We ran r2SCAN on BaMgIn3 (I-4m2, No. 119) and found that its rigidity modulus is 27.8 GPa, its Young's modulus E is 67.5 GPa, its Poisson ratio is 0.22, its D_calc is 5.70 g/cm³, its K is 39.7 GPa and its AU is 0.09.